Within DFT (r2SCAN), a substitutional Nb impurity at the Hf site neighboring a H interstitial defect in monoclinic HfO₂ (q = -1, point group C1) is found to have a hydrogen–niobium bond distance in the defect center of 1.770 Å and a total spin moment m_spin of 1 μ_B.

an extra Ca atom in silicon-rich hydrogenated amorphous silicon nitride (SiN:H) with 13% H (charge +2, Fermi level at mid-gap, mean over cells' lowest sites) was studied in HSE06 on r2SCAN geometries (remark: not checked against measurements; the glass is a bond-switching model), where its E_sol (ref. free Ca atom) equals -2.51 eV.

A substitutional B impurity at the Ge site neighboring a substitutional Sb impurity at the Si site in zinc-blende SiGe (an ordered alloy, charge 0, C3v symmetry, local vibrational mode: the 2nd highest of 3) was studied in DFT (r2SCAN), where its kinetic energy distribution (KED) fraction for the B atom in the defect equals 0.81, its squared amplitude of the normalized mass-weighted eigenvector on a Si atom 2.09 Å from the defect B, largest of 3 such values equals 0.06, its 2nd largest fractional contribution to the mode kinetic energy among the 3 Si neighbours 2.09 Å away from the B of the defect equals 0.06, its 3rd largest fractional contribution to the mode kinetic energy among the 3 Si neighbors 2.09 Å away from the B of the defect equals 0.06 and its angle between ⟨111⟩ and the displacement of the defect B atom equals 0 °.

wurtzite CdS (P6₃mc) containing 1.2×10²¹ cm⁻³ of Br on the S site (6.25% substitution) (non-SOC calculation, ordered array of charge-neutral dopants, undoped r2SCAN+rVV10 cell parameters) was studied in LAK on r2SCAN geometries (remark: the same calculation in HSE06 missed its lab check), where its ΔEBM (pristine host, rigid-band model, equal electron density) equals 1.521 eV, its rigid-band conductivity effective mass of the pure host at the same free-electron density equals 0.508 m₀ and its rigid-band unscreened plasma energy of the pristine host at equal electron density equals 1.84 eV.

cerium-doped Ga₂O₃ in the α (R-3c) phase (Ce on 6.25% of Ga sites, 2.6×10²¹ Ce atoms per cm³) (periodic array of neutral dopants, at the undoped r2SCAN lattice, site symmetry 3) was studied in DFT (r2SCAN) (remark: not checked against measurements), where its average distance from Ce to its nearest neighbors equals 2.311 Å, its shortest nearest-neighbour bond length at the cerium atom equals 2.154 Å, its largest distance from Ce to a nearest neighbor equals 2.468 Å, its shift of Ce away from its nominal lattice site equals 0.48 Å, its spin magnetic moment per dopant atom equals 0.90 μ_B and its avg. NN bond length of the replaced host atom (undoped) equals 1.999 Å.

Within LAK ΔSCF on r2SCAN geometries, an added N atom (bonded to 2 Si at 1.64 to 1.67 Å and 1 Ti at 1.98 Å; 1.9 Å into the amorphous SiO2 from the electrode's outer plane) at N on O's site (1.9 Å into the amorphous SiO2 from the electrode's outer plane) in a stack of TiN(001)/amorphous SiO₂/TiN(001) with an excess of 1.7 O atoms nm⁻² (remark: atoms' shifts narrowly missed their lab check; one small model of the interface) is found to have a N 1s core-electron binding energy (CEBE) from the Fermi level, with one-line calibration to experiment of 396.23 eV and a N 1s binding energy shift with respect to the average peak position within the electrode without the defect of -0.94 eV.

Within DFT (r2SCAN), diffusion of the interstitial H along the (103)[010] symmetric tilt grain boundary in C11b WSi2 (remark: not checked against measurements) is found to have a migration energy along [010] of 0.27 eV, a migration energy along [3̄01] of 0.72 eV, a lowest-direction migration energy relative to bulk of -0.04 eV and a migration barrier in the easiest direction minus the bulk's, plus the segregation energy of -0.11 eV.

Within LAK on r2SCAN geometries, an O atom (bonded to 3 Ga; 2.85 Å from the defect) (the higher in coupling of 2 such) at an O vacancy holding one H (charge +1; as H on metal; the missing O was bonded to 3 Ga; nearest metals Ga at 1.7 Å, Ga at 1.9 Å, Ga at 2.4 Å, Ga at 3.6 Å and Ga at 3.8 Å) in amorphous 1:4:1 indium-gallium-zinc oxide (remark: such values missed their lab check; a learned potential made the glass) is found to have a C_Q(¹⁷O) of 5.73 MHz.

The reaction N-SiH(NMe2)2* + NH2 → N-SiH(NH2)(NMe2)* + NMe2 (ligand's substitution by a radical; following N-H* + SiH(NMe2)3 → N-SiH(NMe2)2* + HNMe2; the grafted Si is bonded to one NH of the surface) on β-Si₃N₄ (0001) surface with NH₂ and NH densities of 6.0 and 6.0 nm⁻², respectively (A = 1.50 nm² per surface cell) was studied in RPBE//r2SCAN+rVV10 (remark: not checked against measurements), where its energy of reaction between isolated reactants and isolated products equals -1.02 eV, its reaction energy to the adsorbed product state, referenced to the separated reactants, before desorption equals -0.96 eV and its desorption energy E_des (gaseous product) equals -0.06 eV.

Within optB86b-vdW on r2SCAN geometries, Li impurity in PtAl₂ (space group Fm3̄m) (element-rich limits at μi = μi(pure element) or where a vacancy formation energy reaches zero, other compounds neglected) (remark: the same calculation in r2SCAN missed its lab check) is found to have a Q (V_Al mechanism, equilibrium, Pt-rich, from the most stable site) of 1.90 eV and an equilibrium activation energy for diffusion by the Al vacancy mechanism, relative to its most stable site (Al-rich limit) of 3.27 eV.

Within HSE06//r2SCAN+rVV10, monolayer H-terminated Si(111) (one H per top Si atom) after uptake of a further 6.9 H atoms per nm² (surface area of 1.15 nm² per cell) (remark: a rebuilt layer, which a real surface needn't reach; r2SCAN+rVV10 missed its lab check on level shifts) is found to have a valence-band maximum (VBM) of the upper half-slab on the absolute vacuum scale of -5.30 eV and a CBM of the slab's upper half vs. vacuum of -3.48 eV.

Within RPBE//rev-vdW-DF2, the HCOOH* → COOH* + H* step on the (0001) facet of Ru precovered with 1.3 DMPD per nm² (1.59 nm² cell, dmpd: 2,4-dimethylpentadienyl) (remark: the saddle has no imaginary mode on a rigid slab; the clean surface's cell may differ in width) is found to have an ETS(covered) − ETS(clean), both relative to the gas phase of 0.08 eV.

The band of the rock of SiH3 bonded to O (2 modes per cell) at the reacting site after the step O-H* + SiH3(NiPr2) → O-SiH3* + HNiPr2 on α-cristobalite SiO₂(101) slab bearing 4.9 single silanols (≡Si-OH) per square nanometer of surface (in-plane cell area of 1.6 nm²) was studied in r2SCAN+rVV10 (remark: such values missed their lab check in r2SCAN+rVV10; the product may have lower forms; less sure, as it couples to atoms that were held), where its intensity-weighted average harmonic wavenumber equals 745 1/cm and its ω_harm (D in place of H) equals 560 1/cm.

H₂O₂ + Ge(OH)(OGeH₃)₃ → Ge(OH)(OOH)(OGeH₃)₂ + GeH₃(OH) (in water) (1 mol dm⁻³ in pure water, undissociated forms, no explicit solvent) was studied in r2SCAN-D4/SMD//B3LYP-D4 (remark: checked against only a few measurements), where its ΔG of reaction (25 °C) equals 11.0 kJ/mol.

Within RPBE + transition-state theory with a kT/h prefactor, a regular Si–O bond near the SiO₂/Si₀.₅Ge₀.₅(001) interface, with the Si₀.₅Ge₀.₅ strained to Si (0.8 Å into the amorphous SiO2 from interface 1, total charge 0, reaction: Si-O + H2 → Si-H + H-O) (remark: one path at one site in one model; not checked against measurements) is found to have a base-10 logarithm of the zero-point-corrected forward rate in s⁻¹ at 125 °C of -27.0, a base-10 logarithm of the zero-point-corrected forward rate in s⁻¹ at 400 °C of -10.5, a log10(k_rev/s⁻¹) with zero-point energy correction at 125 °C of 6.2 and a log10(k_rev/s⁻¹) with zero-point energy correction at 400 °C of 9.2.

Within r2SCAN with HSE06 band edges, K on Mg's site in MgZn3Se4 (space group P-43m) (an ordered alloy) (remark: this method missed its lab check) is found to have a highest stable charge state of 1 e and a lowest thermodynamically stable charge state of -1 e.

Within DFT (r2SCAN), a substitutional Si impurity at the Al site neighboring a H interstitial defect in α-Al₂O₃ (total magnetization (μB): 1 for q = +1, 0 for q = 0, metastable minimum for q = +1) (remark: one charge is never the lowest (negative U); this method missed its lab check) is found to have a charge-state transition level (+1/0) referenced to the VBM of 3.33 eV and a donor ionization energy (+1/0) of 3.82 eV.

Within rev-vdW-DF2, the reaction SiH3CH3* → SiH2CH3* + H* on Si-terminated IrSi(011) (axes b < a < c) precovered with 8.9 CH3 per nm² (in-plane cell area 1.57 nm²) (remark: this method missed its lab check on clean surfaces' barriers; the layer rearranges into a lower form than its reference; the layer has a lower arrangement that the search missed; counts from the reactant's rearranged layer; the top may be too high, as its layer is in a higher form than the reactant's) is found to have an intrinsic activation energy of the surface step, from the adsorbed reactant of 2.06 eV.

An In atom (bonded to 6 O; to 5 O without the defect; 3.81 Å from the defect) at an O vacancy with one H 3.6 Å away (charge -1; as H on metal; the missing O was bonded to 1 In, 2 Ga and 1 Zn; the metals nearest to the vacant site are Ga at 1.3 Å, In at 1.7 Å, Zn at 2.7 Å, Ga at 3.1 Å and Zn at 3.3 Å) in amorphous In-Ga-Zn oxide (In:Ga:Zn = 2:1:3) was studied in DFT (r2SCAN) (remark: such values missed their lab check, which had only other elements; a learned potential made the glass; metals trap two of the electrons, and in HSE06 such forms are almost never as stable as charge +1), where its ¹¹⁵In quadrupolar coupling constant C_Q equals 171 MHz and its asymmetry parameter of the nuclear quadrupole interaction equals 0.86.

Within r2SCAN+rVV10, Er-substituted polar orthorhombic HfO₂ with Er on 6.25% of cation sites and 1.56% of the O sites vacant to compensate it (epitaxially strained to the (111) plane of the polar phase at +2% biaxial strain, in its own lowest-energy orientation, single Hf₃₀Er₂O₆₃ SQS) (remark: not checked against measurements; 4f levels left out) is found to have a computed band gap (counting any defect levels) of 3.90 eV.

Re diffusion by exchange with a vacancy in Pd₂Si (space group P6̄2m) (Pd-site species + V_Pd pair, chemical-potential range cut off by elemental precipitation or spontaneous vacancies, stability against other compounds not imposed) was studied in RPBE on r2SCAN geometries (remark: the same calculation in r2SCAN missed its lab check; diffusion in real samples may be far faster), where its diffusion activation energy at the equilibrium vacancy concentration under Pd-rich conditions equals 2.64 eV and its diffusion activation energy at the equilibrium vacancy concentration under Si-rich conditions equals 1.65 eV.

an antiparallel vdW heterojunction of 1L CdCl₂ on 1L ZrSe₂ during interlayer slip from AbC-AcB to AbC-BaC (site order bottom to top, uppercase = anion, coherently strained layers) was studied in r2SCAN+rVV10 (remark: not checked against measurements), where its ΔE_slide out of the AbC AcB stacking configuration equals 17.77 meV per unit cell, its sliding barrier per area out of AbC AcB stacking equals 1.422 meV Å⁻², its ΔE_slide out of the AbC BaC stacking configuration equals 8.74 meV per unit cell and its theoretical interlayer shear strength, sliding out of AbC AcB stacking equals 301 MPa.

An O atom (bonded to 1 In, 1 Ga and 1 Zn; 3.83 Å from the defect) at an O vacancy holding one H (charge +1; as H on metal; the missing O was bonded to 1 Ga and 3 Zn; nearest metals Ga at 1.8 Å, Zn at 2.1 Å, Zn at 2.4 Å, Zn at 2.5 Å and In at 3.2 Å) in amorphous 3:2:1 indium-gallium-zinc oxide was studied in LAK on r2SCAN geometries (remark: such values missed their lab check; a learned potential made the glass), where its C_Q(¹⁷O) equals 4.57 MHz.

the aqueous cleavage of the Hf-O bond of Hf(OH)3-OTi(OH)3 (a cluster model of doped or mixed HfO2) by acid hydrolysis with H3O⁺ (hydrolysis in 1 M etchant with 3 extra explicit solvent waters) was studied in r2SCAN-D4/SMD//B3LYP-D4 (remark: this method missed its lab check; includes the metal's uptake of water; the metal may hold too few waters; forms with a further bridge, which can be much lower, were left out), where its G(TS) − ΣG(isolated reactants) for Hf–O bond cleavage at 25 °C equals -7.7 kJ/mol.

the reaction Rh(cod)(Cp)* → Rh(cyclo[CCHCHCHCH])(cod)* + H* on Rh(211) precovered with 7.3 CO per nm² (1.78 nm² cell, cod: 1,5-cyclooctadiene) was studied in RPBE//rev-vdW-DF2 (remark: an adsorbate's ring lies on the surface, and has nearly left its metal; the reactant is unbound in this method, so this means little), where its intrinsic activation energy of the surface step, from the adsorbed reactant equals 1.88 eV.

A substitutional Ir impurity at the Y site in cubic Y₂O₃ (Wyckoff 8a site, 6-fold coordinated by O, mean neighbour distance 2.28 Å) was studied in hybrid DFT (HSE06) (remark: spin-orbit coupling matters here, and is left out; less sure for a partly filled d or f shell; the carriers may be the host's own; a charge may not be stable; the host's gap may be too narrow), where its charge-state transition level (-3/-4) referenced to the VBM equals 5.22 eV and its charge-state transition level (-3/-4) under the CBM equals 0.44 eV.

an isolated S atom on free-standing pristine single-layer 1H-WSe₂ (at a site where it displaces an atom of the sheet) was studied in r2SCAN+rVV10 (remark: bonds of the sheet break open), where its absolute height relative to the sheet midplane equals 1.44 Å, its in-plane distance from the defect centre equals 1.91 Å, its d_min(guest S–sheet Se) equals 2.12 Å and its d_min(guest S–sheet W) equals 2.41 Å.

Rh diffusion by exchange with a vacancy in MoP (space group P6̄m2) (occupying the Mo lattice site, associated with a missing Mo atom) was studied in optB86b-vdW on r2SCAN geometries (remark: the same calculation in r2SCAN missed its lab check), where its Q at fixed vacancy concentration equals 3.57 eV.

Within rev-vdW-DF2//r2SCAN+rVV10, the reaction Ti* + 4 F* + 4 Ga(NMe2)3(g) → Ti vacancy + Ti(NMe2)4(g) + 4 GaF(NMe2)2(g) at a top Ti atom (originally bonded to 4 O and 2 F) on anatase TiO₂(101) fluorinated to 10.3 F per nm² (surface area of 1.16 nm² per cell) (remark: r2SCAN+rVV10 missed its lab check on which materials etch) is found to have a ΔE_rxn per atom removed (overall reaction) of 4.03 eV.

Within DFT (r2SCAN), Si at the Σ3 (111)[1-10] symmetric tilt grain boundary in bcc Ta (one solute atom per 0.76 nm²) (remark: this method missed its lab check) is found to have a solute segregation energy to the lowest-energy site from a substitutional site in bulk Ta (negative if bound) of -1.71 eV.

Within HSE06 ΔSCF on r2SCAN geometries, a Zn atom (with a share of the trapped electrons; neighbours O at 1.94, 2.05 and 2.06 Å; nearest metal Zn at 2.52 Å; 2.62 Å from the defect) at interstitial H (charge -1; as a hydroxyl; nearest metals Ga at 2.2 Å, Ga at 2.5 Å, Zn at 2.6 Å, Zn at 2.6 Å and Zn at 2.9 Å) in a-GaZnO (Ga:Zn = 1:5) (remark: not checked against measurements; a learned potential made the glass; it may ionize in a larger cell; metals trap two of the electrons, and in HSE06 such forms are almost never as stable as charge +1; without the cell's charged background, about 0.2 eV higher per unit of positive charge) is found to have a ΔEB(Zn 2p) with respect to the pristine-film Zn average of -0.22 eV.

An In atom (bonded to 6 O; 3.91 Å from the defect) at an O vacancy with one H 2.5 Å away (charge -1; as H on metal; the missing O was bonded to 2 In and 1 Ga; the metals nearest to the vacant site are In at 1.4 Å, Ga at 1.6 Å, In at 2.2 Å, In at 3.2 Å and In at 3.5 Å) in amorphous 10:1:1 indium-gallium-zinc oxide was studied in LAK on r2SCAN geometries (remark: such values missed their lab check, which had only other elements; a learned potential made the glass; metals trap two of the electrons, and in HSE06 such forms are almost never as stable as charge +1; the sign means little, as η is near 1), where its ¹¹⁵In quadrupolar coupling constant C_Q equals -140 MHz.